Task: estimate the r2SCAN+D3(BJ) result for BaPtZn intermetallic in #194 (+2% uniaxial deformation along [11-20], cell otherwise fixed).
Answer: electronic density of states near the Fermi level (within about 0.2 eV) 0.411 states/eV per atom, E_strained − E_unstrained 3.058 meV per atom and uniaxial tensile stress (negative in compression) 1.921 GPa